Simulation summary

SCAN predicts that Si₃Ge₂Sn [P3m1] has a theoretical energy of the lowest unoccupied state relative to the highest occupied state of 0.000 eV. DFT (LDA) predicts that In₃NPAs [P3m1] has a theoretical energy of the lowest unoccupied state relative to the highest occupied state of 0.000 eV. PBE+D3(BJ) gives InGa₂Sb₃ [I-4m2] a theoretical energy of the lowest unoccupied state relative to the highest occupied state of 0.000 eV. DFT (PBEsol) predicts that RuAl₂ [I4/mmm] (-0.5% biaxial strain in the (001) plane) has a theoretical energy of the lowest unoccupied state relative to the highest occupied state of 0.000 eV. DFT (PBE) predicts that In₅AlAs₆ [Cm] has a theoretical energy of the lowest unoccupied state relative to the highest occupied state of 0.000 eV. HSE06+D3(BJ) predicts that InGaPSb [R3m] has a theoretical energy of the lowest unoccupied state relative to the highest occupied state of 0.000 eV. DFT (PBEsol) gives the point defect V_In (q = 0) in Cu₂InAlSe₄ [P-3m1] (32 atoms per supercell) a theoretical energy of the lowest unoccupied state relative to the highest occupied state of 0.000 eV. DFT (PBEsol) gives Ga7As3Sb4 [P1] a theoretical energy of the lowest unoccupied state relative to the highest occupied state of 0.000 eV. DFT (LDA) gives ordered Cd₀.₅Hg₀.₅S [Cm] a theoretical energy of the lowest unoccupied state relative to the highest occupied state of 0.134 eV and a theoretical maximum bandgap in the neighbourhood of the Fermi energy of 0.353 eV. DFT (PBEsol) gives the point defect Se_Sb in InAl₂As₂Sb [P3m1] (25% Se-doped) a theoretical energy of the lowest unoccupied state relative to the highest occupied state of 0.000 eV. DFT (LDA) predicts that the point defect Bi_Se in Mo₂S₂SeTe [P3m1] (1 out of 4) has a theoretical energy of the lowest unoccupied state relative to the highest occupied state of 0.000 eV. GFN1-xTB (tight binding) predicts that As substituting for Si (site 1 of 3) in GeSi5 [I-4m2] (1 in 25) has a theoretical energy of the lowest unoccupied state relative to the highest occupied state of 0.000 eV. GFN1-xTB (tight binding) gives the point defect P_Ge (site 6 of 7) in ordered Si₀.₁₂₅Ge₀.₈₇₅ [P3m1] (1 out of 63) a theoretical energy of the lowest unoccupied state relative to the highest occupied state of 0.000 eV. DFT (PBEsol) gives the point defect P_Se in HfZrS₃Se [P3m1] (1 out of 4) a theoretical energy of the lowest unoccupied state relative to the highest occupied state of 0.000 eV. SCAN gives the point defect Cuᵢ (q = 0) in SnPbSeTe [P4/nmm] (32 atoms per supercell) a theoretical energy of the lowest unoccupied state relative to the highest occupied state of 0.000 eV. rev-vdW-DF2 predicts that In substituting for Sn in MoSnSi [P3212] (1 in 9) has a theoretical energy of the lowest unoccupied state relative to the highest occupied state of 0.000 eV. rev-vdW-DF2 gives the point defect V_Si (q = 0) in ordered Si₀.₅Ge₀.₅ [Pmma] (32 atoms per supercell) a theoretical energy of the lowest unoccupied state relative to the highest occupied state of 0.000 eV. DFT (PBEsol) predicts that the point defect Cᵢ (q = 0) in barium boride (BaB₆) [R-3m] (biaxially strained by +3% in the (111) plane, cell of 28 atoms) has a theoretical energy of the lowest unoccupied state relative to the highest occupied state of 0.000 eV. LDA (VWN) predicts that hexagonal moly disilicide has a theoretical energy of the lowest unoccupied state relative to the highest occupied state of 0.024 eV. r²SCAN+rVV10 predicts that the point defect Cl_Se in Mo₃InSe₃ [P6₃/m] (16.7% Cl-doped) has a theoretical energy of the lowest unoccupied state relative to the highest occupied state of 0.000 eV. DFT (PBE) predicts that a neutral N vacancy (site 3 of 6) in In2GaN3 [P3m1] (36-atom cell) has a theoretical energy of the lowest unoccupied state relative to the highest occupied state of 0.000 eV. HSE06@PBE gives B substituting for C in LiC [Immm] (under -1.5% of biaxial strain in the (100) plane, 1 in 16) a theoretical energy of the lowest unoccupied state relative to the highest occupied state of 1.807 eV, a cell spin magnetic moment of 1 μ_B and a largest single-site spin moment (m_max) of 0.138 μ_B. DFT (PBEsol) predicts that the point defect N_O in ReO3-type tungstia (1 out of 24) has a theoretical energy of the lowest unoccupied state relative to the highest occupied state of 0.000 eV. PW91 predicts that the point defect Ag_Zn in ordered Mg₀.₇₅Zn₀.₂₅S [Pm-3m] (1 out of 4) has a theoretical energy of the lowest unoccupied state relative to the highest occupied state of 0.000 eV. DFT (PBEsol) gives TeSe [P3₂21] a theoretical energy of the lowest unoccupied state relative to the highest occupied state of 0.112 eV. DFT (PBEsol) gives a neutral O vacancy (next to 1 Fe, 1 Li and 1 V) in Li2MnFeV2O8 [C2/m] (42-atom cell) a theoretical energy of the lowest unoccupied state relative to the highest occupied state of 0.000 eV. DFT (LDA) gives S substituting for N in a sheet of TiNI (1 in 8) a theoretical energy of the lowest unoccupied state relative to the highest occupied state of 0.000 eV. HSEsol gives the point defect In_Ge in antifluorite dimagnesium germanide [Fm-3m] (1 out of 8) a theoretical energy of the lowest unoccupied state relative to the highest occupied state of 0.000 eV. PBE+D3 gives the point defect Sᵢ (q = 0) in SnSSe [P6₃mc] (biaxially strained by +1.6% in the (0001) plane (ordered-cell indices), supercell of 24 atoms) a theoretical energy of the lowest unoccupied state relative to the highest occupied state of 0.000 eV. WC gives the point defect Bi_Sn (site 1 of 2) in HfSn₃O₈ [Cmmm] (1 out of 6) a theoretical energy of the lowest unoccupied state relative to the highest occupied state of 0.000 eV. PBE0 gives the point defect Cl_O (site 3 of 3) in KLaTi₂O₆ [P4/mmm] (8.33% Cl-doped) a theoretical energy of the lowest unoccupied state relative to the highest occupied state of 0.000 eV. DFT (r2SCAN) gives ordered In₀.₅Ga₀.₅As [P3m1] a theoretical energy of the lowest unoccupied state relative to the highest occupied state of 0.049 eV.